DFT results

Crystal	Space group	Case	Method	Result
Al2Y	Fd-3m	random distribution of Al on the Y sublattice, c = 5.9/100 per lattice site, or 18% relative to Y sites only	DFT (PBEsol)	ρ_calc 3.76 g/cm3; volume dilatation referred to a perfect lattice of as many sites (uncertain by no less than 0.5 percentage points) -2.2 %
Ge-doped polar orthorhombic (Pca2_1) ZrO2 with Ge on 6.25% of the cation sites and uncompensated vacancies on 3.12% of the O sites	-	zero pressure, one Zr30Ge2O62 SQS	r2SCAN+rVV10	mass density ρ 5.895 g/cm3; effective IR-active phonon frequency 293 1/cm
wurtzite Zn0.67Mg0.33O:Ga with 12.5% cation-site substitution and 6.25% of cation sites vacant for charge compensation	-	zero pressure, one Zn23Mg16Ga6O48 SQS	r2SCAN+rVV10	mass density ρ 4.595 g/cm3; effective polar-mode frequency perpendicular to the c-axis 437 1/cm; effective polar phonon frequency along c 341 1/cm
solid Ga2(C6H14N3)2(Et)4	-	molecular crystal, space group P-1, 1 formula unit per primitive cell	rev-vdW-DF2	ρ_calc 1.361 g/cm3